RPBE ΔSCF on r2SCAN+rVV10 geometries gives a Ta atom (bonded to 5 F, and to Ni of the surface) of intact adsorbed TaF5 on bare NiSi(010), in the setting Pnma, whose b is the shortest axis (coverage 0.89 per nm²) (remark: not checked against measurements; the thin slab distorts; the surface is metastable, as it has a lower form; partly dissociated, with a bond stretched by over 18%; at best metastable, as a reacted form is lower; less sure for a transition metal in a compound) an E$_B$(Ta 4f7/2) + Φ(adsorbate-free surface) − E$_B$(Ta 4f7/2 of Ta bonded to 5 F in gas-phase TaF$_5$) of -4.76 eV.
RPBE ΔSCF on r2SCAN+rVV10 geometries predicts that a surface Ta atom (bonded to 5 N, and to Si of the adsorbate; 0.6 Å below the adsorbate-free surface's top heavy atom) beside intact adsorbed SiCl4 on clean, distorted cubic TaN(100) surface (adsorbed at an areal density of 0.65/nm²) (remark: its lab check passed, but had no case like this; the thin slab distorts; the surface is metastable, as it has a lower form; partly dissociated, with a bond stretched by over 18%; the slab is probably too thin, so it may be 0.4 eV off; at best metastable, as a reacted form is lower) has a ΔE$_B$(Ta 4f7/2) relative to the substrate line of -0.19 eV.
r2SCAN ΔSCF on r2SCAN+rVV10 geometries predicts that a Ta atom (bonded to 5 Cl, and to O of the surface) of intact adsorbed TaCl5 on monoclinic ZrO$_2$($\bar{1}$11) hydroxylated to 4.5 bridged OH groups/nm² (adsorbed at an areal density of 0.75/nm²) (remark: not checked against measurements; a bond of the surface opens; less sure for a transition metal in a compound) has a Ta 4f7/2 core-level shift with respect to Ta bound to 5 Cl atoms in gaseous TaCl$_5$ of -2.57 eV, a Ta 4f7/2 CLS in the initial-state approximation, relative to Ta bonded to 5 Cl in an isolated TaCl$_5$ molecule of -1.35 eV and a final-state relaxation contribution to the Ta 4f7/2 chemical shift from tantalum bonded to 5 chlorine atoms in the free TaCl$_5$ molecule of -1.22 eV.
PBEsol ΔSCF on r2SCAN+rVV10 geometries predicts that a surface Ta atom (bonded to 5 O, and to S of the adsorbate; 3.8 Å below the adsorbate-free surface's top heavy atom) beside intact adsorbed EtSH on amorphous Ta2O5 with 4.7 OH per nm² (coverage 0.79 per nm²) (remark: its lab check passed, but had no case like this; one small patch, and a learned potential made the glass; the surface is metastable, as it has a lower form; less sure for a transition metal in a compound) has a ΔE$_B$(Ta 4f7/2) relative to the substrate line of -0.32 eV.